DFT results

SiBNH glass (atomic ratio Si:B:N:H = 36:21:16:27, 2.413 g/cm3) was studied in DFT (r2SCAN) (remark: a learned potential made the glass), where its ε(0) equals 14.0.

Within DFT (r2SCAN), silicon-nitrogen glass (78 at.% Si and 22 at.% N, 2.442 g/cm3) (remark: a learned potential made the glass) is found to have an ε(0) of 14.3.